- β-Si3N4(0001) with 6.0 NH2 and 6.0 NH per nm², band of the free N-H stretch of hydrogen-bonded NH2 bonded to Si (the higher in wavenumber of 2 such; one mode per cell) at the reacting site after the step N-HfCl(NH2)2* + NH3 → N-Hf(NH2)3* + HCl (earlier: HfCl4 binds at N-H and loses Cl as HCl, then NH3 replaces the grafted group's Cl with NH2, releasing HCl (twice)), 1.5 nm² cell: r2SCAN+rVV10 (remark: not checked against measurements; the product may have lower forms) IR intensity per cell with the field normal to the surface 1.6 km/mol